Computed values

According to DFT (r2SCAN), hexagonal BaAl2O4 in P63 has a shear modulus of 42 GPa and a Young's modulus of 109 GPa.

At the DFT (r2SCAN) level, monoclinic AlGa2Te3 in C2/m shows a shear modulus of 10 GPa and a Young's modulus of 24 GPa.

According to DFT (r2SCAN), Pd4InAs in Pnma has a shear modulus of 32 GPa and a Young's modulus of 89 GPa.

At the DFT (r2SCAN) level, hexagonal Ce2Co12Ge7 in P-6 shows a shear modulus of 52 GPa and a Young's modulus of 139 GPa.

According to DFT (r2SCAN), hexagonal GaPtZr in P-62c has a shear modulus of 81 GPa and a Young's modulus of 210 GPa.

At the DFT (r2SCAN) level, Fe3Pt4Al in Pmmm shows a shear modulus of 81 GPa and a Young's modulus of 216 GPa.

According to DFT (r2SCAN), hexagonal B3Re2 in P63/mmc has a shear modulus of 271 GPa and a Young's modulus of 650 GPa.

According to r²SCAN+rVV10, monoclinic C3H4O2N2 in C2/c has a shear modulus of 11 GPa and a Young's modulus of 27 GPa.

According to DFT (r2SCAN), orthorhombic O3SrTh in Pnma has a shear modulus of 55 GPa and a Young's modulus of 143 GPa.

At the DFT (r2SCAN) level, rhombohedral HfN2Tb in R-3m shows a shear modulus of 163 GPa and a Young's modulus of 394 GPa.

According to DFT (r2SCAN), orthorhombic AlCuNi in Cmcm has a shear modulus of 65 GPa and a Young's modulus of 173 GPa.

According to DFT (r2SCAN), monoclinic HgMn16Rh15Si16 in Cm has a shear modulus of 73 GPa and a Young's modulus of 188 GPa.

At the DFT (r2SCAN) level, tetragonal InPt8 in I4/mmm shows a shear modulus of 67 GPa and a Young's modulus of 183 GPa.

At the r²SCAN+rVV10 level, tetragonal AgAsCu2Te4 in I-42m shows a shear modulus of 19 GPa and a Young's modulus of 51 GPa.

According to DFT (r2SCAN), Cs2SnF6 in P-3m1 has a shear modulus of 12 GPa and a Young's modulus of 31 GPa.

At the r²SCAN+rVV10 level, monoclinic Ge2Se7Sr3 in P21/c shows a shear modulus of 16 GPa and a Young's modulus of 42 GPa.